Q: What does PET-MAD-S 1.6 (machine-learned potential) give for Cd2SSe (P3m1, No. 156)?
A: The lowest optical phonon at the zone centre (negative if imaginary) is 29.38 cm⁻¹.

Q: What does DFT (PBE) give for BaSrHfPbO6 (Pmmm, No. 47) (at the lattice parameters of BaSrHfTiO6)?
A: The lowest optical phonon at the zone centre (negative if imaginary) is -175.2 cm⁻¹, the mean electronic relative permittivity is 4.722 and the long-wavelength refractive index (mean over directions) is 2.173.

Task: estimate the PET-OMat-S+D3(BJ) (machine-learned potential) result for GaNbC2 (P63mc, No. 186).
Answer: lowest optical phonon at the zone centre (negative if imaginary) 67.34 cm⁻¹

Task: estimate the GFN1-xTB (tight binding) result for B2NP (Cmm2, No. 35) (external pressure of 4.5 GPa).
Answer: lowest optical phonon at the zone centre (negative if imaginary) -177.6 cm⁻¹

Task: estimate the DFT (PBE) result for Li3Ag3Sn2 (Pmm2, No. 25).
Answer: lowest optical phonon at the zone centre (negative if imaginary) 70.52 cm⁻¹

Task: estimate the MACE-MPA-0 (machine-learned potential) result for Sn3SiO8 (P2, No. 3).
Answer: lowest optical phonon at the zone centre (negative if imaginary) 135.9 cm⁻¹

Q: What does r2SCAN meta-GGA give for Si2GeSn (R3m, No. 160) (uniaxial strain ε = +1.6% along [1-100]) (remark: doubtful: differences from other cells or methods may come from unequal k-meshes, smearings or other settings)?
A: The lowest optical phonon at the zone centre (negative if imaginary) is 65.04 cm⁻¹.

Q: What does CHGNet 0.3.0+D3(BJ) (machine-learned potential) give for K2NiF4-type dibarium stannate?
A: The lowest optical phonon at the zone centre (negative if imaginary) is 73.63 cm⁻¹.